Computed values

According to HSE06 + spin-orbit coupling, electrons in the conduction band of Ca₂GeS₃ in Immm, #71 has a maximum power factor divided by relaxation time at 300 K of 23 ×10¹⁰ W/(m K² s), a maximum power factor divided by relaxation time at 600 K of 58 ×10¹⁰ W/(m K² s) and a maximum power factor divided by relaxation time at 900 K of 100 ×10¹⁰ W/(m K² s).
According to r2SCAN + spin-orbit coupling, holes in NiHg4 in Im-3m (remark: The undoped crystal's own electrons and holes change the coefficient by 10 μV/K or more up to 10²¹ per cm³ at 300 K, up to 10²¹ at 600 K and up to 10²¹ at 900 K, and the second set's often at heavier doping and lower temperature too. Those values hang on the overlap, and on giving electrons and holes the same relaxation time) has a maximum power factor divided by relaxation time at 300 K of 0.081 ×10¹⁰ W/(m K² s), a maximum power factor divided by relaxation time at 600 K of 0.42 ×10¹⁰ W/(m K² s) and a maximum power factor divided by relaxation time at 900 K of 0.64 ×10¹⁰ W/(m K² s).
At the HSE06 + spin-orbit coupling level, electrons in the conduction band of La₂YSbO₇ in Imma, #74 shows a maximum power factor divided by relaxation time at 300 K of 2.9 ×10¹⁰ W/(m K² s), a maximum power factor divided by relaxation time at 600 K of 7.8 ×10¹⁰ W/(m K² s) and a maximum power factor divided by relaxation time at 900 K of 14 ×10¹⁰ W/(m K² s).
According to HSE06 + spin-orbit coupling, mobile holes (h⁺) in Cu₂GaBS₄ in I4̄, #82 has a maximum power factor divided by relaxation time at 300 K with a Seebeck coefficient magnitude of at least 100 μV/K of 23 ×10¹⁰ W/(m K² s).
At the r2SCAN + spin-orbit coupling level, electrons in the conduction band of marcasite-type osmium ditelluride (remark: The undoped crystal's own electrons and holes change the coefficient by 10 μV/K or more up to 10¹⁹ per cm³ at 900 K, and the second set's often at heavier doping and lower temperature too. Those values hang on the gap, and on giving electrons and holes the same relaxation time. r2SCAN usually makes a gap too narrow. HSE06 gives these bands a gap of 1.07 eV) shows a maximum power factor divided by relaxation time at 300 K with a Seebeck coefficient magnitude of at least 100 μV/K of 5.4 ×10¹⁰ W/(m K² s).
According to HSE06 + spin-orbit coupling, electrons in the conduction band of Zr₄O₅N₂ in I4cm, #108 has a maximum power factor divided by relaxation time at 300 K of 3.7 ×10¹⁰ W/(m K² s), a maximum power factor divided by relaxation time at 600 K of 9.9 ×10¹⁰ W/(m K² s) and a maximum power factor divided by relaxation time at 900 K of 16 ×10¹⁰ W/(m K² s).
According to r2SCAN + spin-orbit coupling, mobile holes (h⁺) in Ba₂PrSbO₆ in R3̄, #148 has a maximum power factor divided by relaxation time at 300 K of 26 ×10¹⁰ W/(m K² s), a maximum power factor divided by relaxation time at 600 K of 36 ×10¹⁰ W/(m K² s) and a maximum power factor divided by relaxation time at 900 K of 41 ×10¹⁰ W/(m K² s).
At the HSE06 + spin-orbit coupling level, mobile holes (h⁺) in Ba₂AuAs in Fm3̄m, #225 shows a maximum power factor divided by relaxation time at 300 K with a Seebeck coefficient magnitude of at least 100 μV/K of 23 ×10¹⁰ W/(m K² s).
According to r2SCAN + spin-orbit coupling, electrons in Sr2Ca(AsO4)2 in R-3m has a maximum power factor divided by relaxation time at 300 K of 2.7 ×10¹⁰ W/(m K² s), a maximum power factor divided by relaxation time at 600 K of 7.4 ×10¹⁰ W/(m K² s) and a maximum power factor divided by relaxation time at 900 K of 13 ×10¹⁰ W/(m K² s).
At the HSE06 + spin-orbit coupling level, electrons in the conduction band of disilver selenide in P2₁2₁2₁, #19 shows a maximum power factor divided by relaxation time at 300 K of 1.4 ×10¹⁰ W/(m K² s), a maximum power factor divided by relaxation time at 600 K of 2.4 ×10¹⁰ W/(m K² s) and a maximum power factor divided by relaxation time at 900 K of 4.7 ×10¹⁰ W/(m K² s).
According to r2SCAN + spin-orbit coupling, electrons in the conduction band of BaZnSi₃O₈ in P1̄, #2 has a maximum power factor divided by relaxation time at 300 K of 2.9 ×10¹⁰ W/(m K² s), a maximum power factor divided by relaxation time at 600 K of 8.0 ×10¹⁰ W/(m K² s) and a maximum power factor divided by relaxation time at 900 K of 14 ×10¹⁰ W/(m K² s).
According to r2SCAN + spin-orbit coupling, electrons in the conduction band of ZrNbO₄F in P222₁, #17 has a maximum power factor divided by relaxation time at 300 K of 13 ×10¹⁰ W/(m K² s), a maximum power factor divided by relaxation time at 600 K of 27 ×10¹⁰ W/(m K² s) and a maximum power factor divided by relaxation time at 900 K of 38 ×10¹⁰ W/(m K² s).